Simulation summary

With GGA-PBEsol, we obtain for CuCoPtNi (Pmmm) a density of states at the Fermi energy of 1.340 states/eV per atom, a mean Fermi speed of 2.584 10⁵ m/s, a spin polarization near EF of -62.17 % and a maximum local spin moment of 1.744 μ_B. With r²SCAN+rVV10, we obtain for Ga₂NP (P3m1) (under biaxial strain of +3% in the (0001) plane, other dimensions fixed) a density of states at the Fermi energy of 0.069 states/eV per atom. Calculations on N₂NbZr (I4₁/amd) with rSCAN yield a density of states at the Fermi energy of 0.414 states/eV per atom. Calculations on Si₂Ti₂Y (P-3m1) with GGA-PBEsol yield a density of states at the Fermi energy of 0.764 states/eV per atom, a spin polarization near EF of 12.76 % and a maximum local spin moment of 0.552 μ_B. With r²SCAN, we obtain for FeO₂Pb (P4/mmm) a density of states at the Fermi energy of 1.079 states/eV per atom, a mean Fermi speed of 1.347 10⁵ m/s, a spin polarization near EF of -91.73 % and a maximum local spin moment of 3.448 μ_B. With GGA-PBE, we obtain for L12 GaPt₃ a density of states at the Fermi energy of 0.754 states/eV per atom and a mean Fermi speed of 3.265 10⁵ m/s. Calculations on MoS₂Se₂Ta (P-6m2) (constrained to the MoReS₂Se₂ lattice) with r²SCAN yield a density of states at the Fermi energy of 0.433 states/eV per atom. Calculations on SeSnTe (P3m1) (at 2 GPa) with LAK yield a density of states at the Fermi energy of 0.435 states/eV per atom and a mean Fermi speed of 6.491 10⁵ m/s. With r²SCAN, we obtain for PtSi₂Zn (P-3m1) a density of states at the Fermi energy of 0.403 states/eV per atom and a mean Fermi speed of 8.043 10⁵ m/s. Calculations on Ag₄Cd₃Sc (Im-3m) with vdW-DF2 yield a density of states at the Fermi energy of 0.569 states/eV per atom. Calculations on ScZr₃ (Pm-3m) (shear strain of +3.38% between the [110] and [001] directions) with GGA-PBEsol yield a density of states at the Fermi energy of 1.590 states/eV per atom. Calculations on BSi₂Ti₆ (P-62m) (shear strain of +1.5% between the [1-100] and [0001] directions) with PW91 yield a density of states at the Fermi energy of 0.609 states/eV per atom. With GGA-PBEsol, we obtain for titanium carbide (P6₃/mmc) (constrained to the TiN lattice) a density of states at the Fermi energy of 0.260 states/eV per atom. With GGA-PBEsol, we obtain for O₄TiW (Cmmm) a density of states at the Fermi energy of 0.627 states/eV per atom. With r²SCAN, we obtain for Ta2MoHg (Fm-3m) a density of states at the Fermi energy of 0.221 states/eV per atom and a mean Fermi speed of 2.580 10⁵ m/s. With GGA-PBE, we obtain for Bi₂GaIn (R3m) a density of states at the Fermi energy of 0.125 states/eV per atom. Calculations on indium arsenide (P6₃/mmc) (at 4 GPa) with GGA-PBE yield a density of states at the Fermi energy of 0.370 states/eV per atom and a mean Fermi speed of 7.980 10⁵ m/s. Calculations on vanadium nitride (Fm-3m) with GGA-PBEsol yield a density of states at the Fermi energy of 0.824 states/eV per atom and a mean Fermi speed of 4.737 10⁵ m/s. With GGA-PBE, we obtain for Li2In3Sn2Pb (Pmmm) a density of states at the Fermi energy of 0.446 states/eV per atom. Calculations on HfN₂Ti (P4/mmm) with RPBE yield a density of states at the Fermi energy of 0.429 states/eV per atom and a mean Fermi speed of 7.171 10⁵ m/s. With r²SCAN, we obtain for AsGa₃Sb₂ (P3m1) a density of states at the Fermi energy of 0.015 states/eV per atom. Calculations on SiSn (P6₃/mmc) with GGA-PBE yield a density of states at the Fermi energy of 0.514 states/eV per atom and a mean Fermi speed of 9.691 10⁵ m/s. With PBE+D3(BJ), we obtain for PtSe₄Sn (C2/m) a density of states at the Fermi energy of 0.110 states/eV per atom. With optB86b-vdW, we obtain for CuBiH4 (Cmmm) (at 4 GPa) a density of states at the Fermi energy of 0.220 states/eV per atom. Calculations on SrHfBi2Sb4 (P4/mmm) (+1% biaxial strain in the (001) plane) with GGA-PBE (remark: doubtful) yield a density of states at the Fermi energy of 0.617 states/eV per atom. Calculations on CoMnNbTl (F-43m) with GGA-PBE (remark: not the ground state) yield a density of states at the Fermi energy of 1.387 states/eV per atom, a mean Fermi speed of 1.846 10⁵ m/s, a spin polarization near EF of -49.15 % and a maximum local spin moment of 3.017 μ_B. With GGA-PBE, we obtain for Cd₃Pd₃Sb₂ (Pm) (biaxial ε∥ = +3%, (010) plane) a density of states at the Fermi energy of 0.424 states/eV per atom. With GGA-PBEsol, we obtain for InAlSn4N2 (P-6m2) (remark: doubtful) a density of states at the Fermi energy of 0.372 states/eV per atom. Calculations on CaGa₅ (F-43m) with PBE+D4 yield a density of states at the Fermi energy of 0.584 states/eV per atom. Calculations on PdNi (R-3m) (+1.5% biaxial strain in the (0001) plane) with GGA-PBEsol yield a density of states at the Fermi energy of 1.727 states/eV per atom, a mean Fermi speed of 2.749 10⁵ m/s, a spin polarization near EF of -83.22 % and a maximum local spin moment of 0.835 μ_B. With LAK, we obtain for Ag₂CuSn (P2₁/m) a density of states at the Fermi energy of 0.214 states/eV per atom. Calculations on Bi₂Cd₃Pd₃ (Pm) with GGA-PBE yield a density of states at the Fermi energy of 0.474 states/eV per atom.